Calculated properties

Task: estimate the r²SCAN+U result for V2TaCeO6 (#146).
Answer: nearest-neighbour bond length d(Ta–O) 1.95 Å, nearest-neighbour bond length d(V–O) 2.08 Å and nearest-neighbour bond length d(Ce–O) 2.29 Å

Q: What does r²SCAN+rVV10 give for HgK2Br2F2 (#139)?
A: The nearest-neighbour bond length d(Hg–F) is 2.34 Å, the nearest-neighbour bond length d(Hg–Br) is 2.64 Å and the nearest-neighbour bond length d(K–F) is 2.93 Å.

Q: What does r2SCAN meta-GGA give for Pd7Y3As4 (#12)?
A: The nearest-neighbour bond length d(Pd–As) is 2.50 Å, the nearest-neighbour bond length d(Y–Pd) is 2.97 Å and the nearest-neighbour bond length d(Y–As) is 2.99 Å.

Q: What does r²SCAN+rVV10 give for U2CdBa3S9 (#164)?
A: The nearest-neighbour bond length d(U–S) is 2.52 Å, the nearest-neighbour bond length d(Cd–S) is 2.59 Å and the nearest-neighbour bond length d(Ba–S) is 3.55 Å.